Crystal & Symmetry & Functional & Remark & Result \\
\hline
niobium tungsten sulfide (NbW$_2$S$_8$) & P$\bar{3}$m1 & HSE06+D3(BJ) & doubtful: it includes the strain energy of another functional's geometry & formation energy from the elements -0.32 eV/atom \\
Ca$_4$AsSe$_2$Cl & I4/mmm & DFT (LDA) & - & theoretical smallest direct gap 1.369 eV \\